Calculated properties

potassium erbium oxide (KErO2) [R-3m, #166] was studied in vdW-DF2 (remark: doubtful: the run may have ended in a false, metastable or unconverged electronic or spin state), where its calculated E_gap equals 0.0 eV.

Within LDA, C20H14F4O4 [P-1, #2] is found to have a calculated E_gap of 2.3 eV.

Within AM05, potassium sodium iodide (KNa4I5) [Immm, #71] is found to have a calculated E_gap of 3.6 eV.

Within HSEsol, intermetallic NiPtCuAl3 [Pmm2, #25] (at 7.5 GPa) is found to have a calculated E_gap of 0.0 eV.